CrMoFe8Rh2 (P-4m2) by MACE-MPA-0 (machine-learned potential) => ΔE_mix vs. F4̄3m CrFe₄Rh and F4̄3m MoFe₄Rh 2.357 meV per atom